Computed values

Zn4CrON4 in I-4, Li(Zn) defect
functional: the study of a defect (r2SCAN+rVV10, against HSE06's band edges, with one trapped carrier's self-interaction removed)
defect's formation energy in mid-gap, under the growth that favours it: 1.64 eV

AgScBr4 in Cmmm, Mg(Sc) defect
functional: the study of a defect (r2SCAN, against HSE06's band edges)
defect's formation energy in mid-gap, under the growth that favours it: -0.07 eV

YSiTe3 in R-3, Te vacancy
functional: the study of a defect (r2SCAN+rVV10, against HSE06's band edges)
defect's formation energy in mid-gap, under the growth that favours it: 2.38 eV

Ac3AlSe6 in Cmc21, As on Se's site
functional: the study of a defect (r2SCAN, against HSE06's band edges, with one trapped carrier's self-interaction removed)
defect's formation energy in mid-gap, under the growth that favours it: 0.85 eV

Ba2Sr2SnTe5 in C2, H(i) defect
functional: the study of a defect (r2SCAN, against HSE06's band edges)
defect's formation energy in mid-gap, under the growth that favours it: 1.53 eV

chalcopyrite CuAlS2 in I-42d, H(i) defect
functional: the study of a defect (r2SCAN+rVV10, against HSE06's band edges)
defect's formation energy in mid-gap, under the growth that favours it: 1.80 eV
formation energy of interstitial H⁺ at the valence-band top: 0.85 eV

LiCuAl2Te4 in I-4, Ni on Cu's site
functional: the study of a defect (r2SCAN+rVV10, against HSE06's band edges)
defect's formation energy in mid-gap, under the growth that favours it: 0.78 eV

MgAl2O4 spinel in Fd-3m, Na(i) defect
functional: the study of a defect (r2SCAN, against HSE06's band edges)
defect's formation energy in mid-gap, under the growth that favours it: 2.23 eV
mid-gap cost of interstitial Na from its element: 2.19 eV

Li3MgCd2Te3Br3 in Pmn2_1, Se(Br) defect
functional: the study of a defect (r2SCAN, against HSE06's band edges, with one trapped carrier's self-interaction removed)
defect's formation energy in mid-gap, under the growth that favours it: -0.15 eV

Si2Te3Se in I-4, Sb(Te) defect
functional: the study of a defect (r2SCAN, against HSE06's band edges)
defect's formation energy in mid-gap, under the growth that favours it: 1.52 eV

MgBeSe2 in I-42d, P(Se) defect
functional: the study of a defect (r2SCAN, against HSE06's band edges)
defect's formation energy in mid-gap, under the growth that favours it: 0.96 eV

AgBeAlTe3 in Cm, H(i) defect
functional: the study of a defect (r2SCAN+rVV10, against HSE06's band edges)
defect's formation energy in mid-gap, under the growth that favours it: 0.94 eV

cotunnite HfO2 in Pnma, Cu(i) defect
functional: the study of a defect (r2SCAN, against HSE06's band edges)
defect's formation energy in mid-gap, under the growth that favours it: 5.61 eV
mid-gap cost of interstitial Cu from its element: 5.61 eV

Tl3NbO4 in Pmn2_1, N(O) defect
functional: the study of a defect (r2SCAN+rVV10, against HSE06's band edges, with one trapped carrier's self-interaction removed)
defect's formation energy in mid-gap, under the growth that favours it: 2.76 eV

RbKLa2S4 in Pnma, Ca(La) defect
functional: the study of a defect (r2SCAN+rVV10, against HSE06's band edges, with one trapped carrier's self-interaction removed)
defect's formation energy in mid-gap, under the growth that favours it: 0.14 eV

BeGaAl2GeN5 in Cmc2_1, B(Ge) defect
functional: the study of a defect (r2SCAN, against HSE06's band edges, with one trapped carrier's self-interaction removed)
defect's formation energy in mid-gap, under the growth that favours it: 1.80 eV